1. amorphous HfO2 film on amorphous SiO2, O atom (bonded to 2 Si at 1.71 to 1.72 Å and 1 Hf at 2.32 Å; 6.2 Å from the defect's centre; 1.4 Å into the amorphous SiO2 from the interface) at interstitial H (charge +1; 1.3 Å into the amorphous HfO2 from the interface) in a stack: r2SCAN ΔSCF on HSE06 geometries (remark: atoms' shifts narrowly missed their lab check; one small model of the interface; includes a wider rearrangement of the stack; includes this model's interface dipole) ΔE_B(O 1s) referenced to the average line position inside the a-HfO2 layer without the defect 2.48 eV